Simulation summary

Q: What does DD-r2SCAN give for a S_{O} center in ordered Hf0.5Zr0.5O2 [Pc, No. 7] (at an O site coordinated by 2 Hf and 1 Zr (mean distance 2.11 Å), magnetic moment 0 μB in charge state +2 and 1 μB in charge state +1, metastable configuration in charge state +1) (remark: a lower electronic state was found; one charge is never the lowest (negative U); such values missed their lab check)?
A: The vertical emission energy for radiative electron capture at charge state +2 is 0.74 eV.